Computed values

polar orthorhombic (Pca21) HfO2 with Sr on 3.12% of the cation sites and compensating vacancies on 1.56% of the O sites, (001) film at +2% biaxial strain, one quasi-random Hf31SrO63 cell; r²SCAN+rVV10; effective coordination number of strontium: 6.3; average first-shell bond length of Sr: 2.457 Å; effective coordination number of hafnium: 6.5; average first-shell bond length of Hf: 2.139 Å; effective coordination number of oxygen: 3.3; average first-shell bond length of O: 2.141 Å